Computed values

| crystal | symmetry | system | functional | remark | result |
|---|---|---|---|---|---|
| F/Si<sub>0.5</sub>Ge<sub>0.5</sub>(100)-(2×1) at a coverage of one F on each dimer atom | - | etch step (*Ge)(*GeF)(*Si)SiF + F2(g) → (*GeF)(*Si)SiF2 + *GeF (F2 breaking the Si-Ge back bond), 1.22 nm² surface cell, reaction at Si breaking its 2.39 Å bond, initial-state bond distances 1.59 Å (F), 2.35 Å (Si), 2.39 Å (Ge) and 2.47 Å (Ge) | rev-vdW-DF2//r2SCAN+rVV10 | not checked against measurements; one random arrangement of the alloy | energy of reaction (infinitely separated reactants to product) -6.20 eV |
| TiN(111)/orthorhombic Hf<sub>0.5</sub>Zr<sub>0.5</sub>O<sub>2</sub>/TiN(111) stack | - | Ti atom (bonded to 1 O at 2.01 Å and 6 N at 2.17 to 2.24 Å; bonded to the added O; 2.5 Å into the electrode from the electrode's outer plane that the polarization points away from) at interstitial O (2.6 Å into the electrode from the electrode's outer plane that the polarization points towards) in a stack | LAK ΔSCF on r2SCAN geometries | atoms' shifts narrowly missed their lab check; one small model of the interface; a lower structure may be missing; the stack's own moments are left out | Fermi-level-referenced Ti 2p3/2 binding energy (calibrated with one measured line) 455.34 eV; Ti 2p BE shift vs. the mean BE inside the defect-free electrode 0.35 eV |
| amorphous multicomponent oxide with In, Ga and Zn cations in a mole ratio of 2:3:1 | - | O atom (bonded to 2 In and 1 Ga; to 3 In and 1 Ga without the defect; 2.51 Å from the defect) at interstitial H (charge -1; as a hydroxyl; nearest metals Ga at 2.4 Å, Ga at 2.5 Å, In at 2.6 Å, Ga at 2.7 Å and In at 2.9 Å) | HSE06 on r2SCAN geometries | such values missed their lab check; a learned potential made the glass; it may ionize in a larger cell; metals trap two of the electrons, and in HSE06 such forms are almost never as stable as charge +1 | ¹⁷O NMR quadrupolar coupling parameter C_Q 5.42 MHz |
| gaseous MoCl(NCMe) | - | name: (acetonitrile)chloromolybdenum | binary-encounter-Bethe (BEB) theory on G0W0 levels//ωB97X-D3(BJ) | not checked against measurements; a ground state's spin is unsure | total electron impact ionisation cross-section at 8 eV 0.329 Å²; total electron impact ionisation cross-section at 10 eV 1.46 Å²; total electron impact ionisation cross-section at 12 eV 3.20 Å²; total electron impact ionisation cross-section at 15 eV 5.70 Å²; total electron impact ionisation cross-section at 20 eV 9.38 Å²; total electron impact ionisation cross-section at 30 eV 14.2 Å² |
| amorphous multicomponent oxide with In, Ga and Zn cations in a mole ratio of 1:2:1 | - | Ga atom (bonded to 4 O; 3.26 Å from the defect) at an O vacancy (charge 0; the missing O was bonded to 1 In, 1 Ga and 1 Zn; nearest metals Ga at 1.6 Å, Zn at 1.8 Å, In at 2.5 Å, Zn at 3.2 Å and Ga at 3.3 Å) | LAK on r2SCAN geometries | such values missed their lab check; a learned potential made the glass | ⁷¹Ga quadrupole coupling constant (C_Q) -8.6 MHz |
| antipolar orthorhombic (Pbca) ZrO2 with Tb on 6.25% of the cation sites and compensating vacancies on 1.56% of the O sites | - | stress-free, one quasi-random Zr30Tb2O63 cell | DFT-LDA | not checked against measurements | energy relative to the polar orthorhombic Pca2_1 phase -8.3 meV per formula unit |
| amorphous multicomponent oxide with In, Ga and Zn cations in a mole ratio of 1:1:4 | - | O atom (bonded to 1 In, 1 Ga and 1 Zn; 3.22 Å from the defect) at an O vacancy holding one H (charge +1; as H on metal; the missing O was bonded to 1 In and 3 Zn; nearest metals Zn at 1.8 Å, Zn at 1.8 Å, Zn at 2.0 Å, In at 2.4 Å and Ga at 3.6 Å) | r²SCAN | not checked against measurements; a learned potential made the glass; without the cell's charged background, about 0.2 eV higher per unit of positive charge; with the core hole its sign may differ | ΔE<sub>B</sub>(O 1s, initial state) with respect to the pristine-film O average -0.34 eV; defect-induced initial-state shift in the O 1s binding energy of the same atom 0.26 eV |
| beta-silicon nitride | - | Si<sub>N</sub>-Mg<sub>Si</sub> pair, charge 0, spin 1/2, on the N site with 3 Si at a mean 1.73 Å, about Cs symmetry, nucleus: Si with 3 N at 1.87 to 1.99 Å, part of the defect, 4.6 Å from the atom with the most spin | DD-PBE0 on HSE06 geometries | - | Voronoi atomic spin population ρ 0.001 electrons |
| amorphous Ga-Zn oxide (Ga:Zn = 2:1) | - | H atom (of a hydroxyl; nearest O at 0.979 and 2.10 Å; its O has Ga at 1.87 Å (which has 4 O), Zn at 2.06 Å (4 O), Ga at 2.32 Å (6 O)) at an O vacancy holding two H (charge +2; as one H on metal and a hydroxyl; the missing O was bonded to 2 Ga and 1 Zn; nearest metals Ga at 1.7 Å, Zn at 2.0 Å, Ga at 2.5 Å, Zn at 2.9 Å and Ga at 3.1 Å) | r²SCAN | such values missed their lab check, which had only other elements; a learned potential made the glass; includes a lasting rearrangement of the glass | ²H NMR quadrupolar coupling parameter C_Q 0.254 MHz; asymmetry parameter of the nuclear quadrupole interaction 0.02 |
| CH<sub>3</sub>C(O)O(ads) → CH<sub>2</sub>C(O)O(ads) + H(ads) on the Pt(111) surface | - | - | optB88-vdW//rev-vdW-DF2 | the same calculation in rev-vdW-DF2 missed its lab check | E<sub>a</sub> from the adsorbed reactant 1.57 eV |
| rock salt ZnO with Ti on 4.17% of the cation sites and compensating vacancies on 4.17% of the cation sites | - | stress-free, one quasi-random Zn44Ti2O48 cell | HSE06 on r2SCAN+rVV10 geometries | the same calculation in r2SCAN+rVV10 missed its lab check | E − E<sub>wz</sub> 201.7 meV per formula unit |
| aqueous cleavage of the Ge-O bond of GeH(GeH3)2-OH (a cluster model of germanium) by acid hydrolysis with H3O⁺ | - | extra explicit waters: 3, etchant: 1 M, mechanism: associative | LC-ωPBE-D3(BJ)/SMD//B3LYP-D4 | this method missed its lab check; the change with temperature is unreliable; rough, as its top isn't a saddle | log10 of the reaction rate per bond in 1/s from the Eyring equation at 80 °C with 1 M etchant 7.4; log10 of the reaction rate per bond in 1/s from the Eyring equation at 160 °C with 1 M etchant 6.8 |
| grain boundary diffusion of Re in bcc W along the Σ3(112)[1-10] symmetric tilt boundary | - | - | RPBE | the same calculation in r2SCAN missed its lab check | relative stability of substitutional Re (energy above the lowest-energy Re state there) 0.00 eV; relative energy of the substitutional Re–vacancy pair on W sites, referenced to the most stable Re state there 2.76 eV |
| dissociation of adsorbed CH<sub>2</sub>CH(CH<sub>2</sub>)NC(CH<sub>3</sub>)NC(CH<sub>2</sub>)CH<sub>2</sub> into adsorbed CH<sub>3</sub>CNCH(CH<sub>2</sub>)CH<sub>2</sub> and CH<sub>2</sub>C(CH<sub>2</sub>)N on the Al-terminated NiAl(100) surface | - | - | harmonic transition-state theory on RPBE//rev-vdW-DF2 | - | log₁₀ of the forward rate constant k<sub>f</sub> (s⁻¹) at 200 °C 1.1; log₁₀ of the forward rate constant k<sub>f</sub> (s⁻¹) at 300 °C 3.1; log₁₀ of the forward rate constant k<sub>f</sub> (s⁻¹) at 400 °C 4.5; 300 °C reverse rate constant per site at unit coverages, log10(k/s⁻¹) -5.0 |
| MgZnO<sub>2</sub> in space group Pmc2₁ doped to 1.3×10²¹ cm⁻³ with Sb on the Mg sublattice (6.25% of sites) | - | ordered alloy, periodic neutral dopants, undoped r2SCAN lattice, site symmetry m, no SOC | HSE06 on r2SCAN geometries | not checked against measurements; another form is close in energy, and other methods may prefer it; one dopant per cell can't show mixed charge states | free-electron-to-donor ratio n/N<sub>D</sub> 1 |
| amorphous In-Ga-Zn oxide (In:Ga:Zn = 1:4:1) | - | O atom (bonded to 2 In and 2 Ga; 3.41 Å from the defect) at interstitial H (charge -1; as a hydroxyl; nearest metals Zn at 2.3 Å, Ga at 2.3 Å, In at 2.5 Å, Ga at 2.8 Å and Ga at 3.0 Å) | r²SCAN | not checked against measurements; a learned potential made the glass; metals trap two of the electrons, and in HSE06 such forms are almost never as stable as charge +1; without the cell's charged background, about 0.2 eV higher per unit of positive charge; with the core hole its sign may differ | ΔE<sub>B</sub>(O 1s, initial state) with respect to the pristine-film O average 0.15 eV; defect-induced initial-state shift in the O 1s binding energy of the same atom -0.10 eV |
| BN | F-43m | C on B's site next to Mg on B's site, charge -2, C1 symmetry, atom: the defect's C, with 3 N and 1 B as neighbours | r²SCAN | - | Einstein frequency along the stiffest axis (all other atoms fixed) 1121 cm⁻¹; ν̃_E (intermediate-stiffness axis, all other atoms fixed) 950 cm⁻¹; Einstein wavenumber along the softest principal axis (all other atoms fixed) 806 cm⁻¹ |
| monoclinic hafnia | - | Cu<sub>i</sub>-Sr<sub>Hf</sub> pair, charge +1, atom: O with 1 Cu at 1.83 Å, 2 Hf at 2.07 to 2.25 Å and 1 Sr at 2.37 Å, 1.8 Å from the defect | r²SCAN | - | O Bader charge q (ground state) -1.15 e; O Bader charge variation ΔQ with respect to the perfect lattice 0.15 e |
| diamond cubic Si | Fd-3m | B on Si's site next to Te on Si's site, charge 0, spin 1/2, about Cs symmetry, nucleus: Si with 4 Si at 2.35 to 2.36 Å, 5.78 Å from the atom with the most spin, mean of 4 alike | HSE | the cell is far too small for this state; sensitive to the k-mesh; the isotropic part lacks core polarization | smallest-magnitude principal value of the ²⁹Si hyperfine tensor -18.9 MHz; intermediate-magnitude principal value of the ²⁹Si hyperfine tensor -19.0 MHz; ²⁹Si principal hyperfine coupling constant of largest magnitude -19.8 MHz |
| cubic aluminum nitride | F-43m, #216 | tensile axis ∥ [110], all other σ<sub>ij</sub> = 0 | r²SCAN | - | volumetric strain at a tensile strain of 1% 0.6 %; volumetric strain at a tensile strain of 2.5% 1.3 %; volumetric strain at a tensile strain of 5% 2.3 %; volumetric strain at a tensile strain of 7.5% 3.2 %; volumetric strain at a tensile strain of 10% 3.7 %; volumetric strain at a tensile strain of 12.5% 3.9 % |
| antipolar orthorhombic Pbca ZrO<sub>2</sub> with cation fractions of 6.25% magnesium and 12.5% tantalum | - | zero pressure, one Zr<sub>26</sub>Ta<sub>4</sub>Mg<sub>2</sub>O<sub>64</sub> SQS | r2SCAN+rVV10 | - | effective CN of O 3.4; mean interatomic distance from O to its bonded neighbors 2.128 Å |
| pristine (0001) facet of alpha-Al<sub>2</sub>O<sub>3</sub> | - | band of the rock of CH3 bonded to Si (mixed with the antisymmetric Si-C stretch of CH3 bonded to Si; the 2nd highest in wavenumber of 4 such; one mode per cell) at the reacting site after the step SiMe3Cl → SiMe3* + Cl*, cell area 1.4 nm² | rev-vdW-DF2 | such values missed their lab check in r2SCAN+rVV10; other bonds also changed, which the equation doesn't show; the product may have lower forms | harmonic frequency ω 779 cm⁻¹ |
| 4H-silicon carbide | P6<sub>3</sub>mc, #186 | substitutional vanadium impurity at the silicon site, 4H polytype, charge 0, spin 1/2, on the quasi-cubic site of Si, about Cs symmetry, nucleus: C with 3 Si at 1.87 to 1.88 Å and 1 V at 1.99 Å, 1.99 Å from the atom with the most spin | HSE | - | smallest-magnitude principal value of the ¹³C hyperfine tensor -18.1 MHz; ¹³C hyperfine tensor eigenvalue with the second-largest absolute value -19.6 MHz; ¹³C hyperfine tensor eigenvalue with the largest absolute value -21.6 MHz; core polarisation term of the ¹³C isotropic HFCC 3.09 MHz |
| dissociation of adsorbed AlF<sub>2</sub>I into AlF<sub>2</sub>* and I* on Al-terminated ZrAl<sub>3</sub>(110) (D0₂₃ structure) | - | - | r2SCAN+rVV10//rev-vdW-DF2 | this method puts whole depositions too far uphill | energy of reaction with all species adsorbed separately 0.06 eV |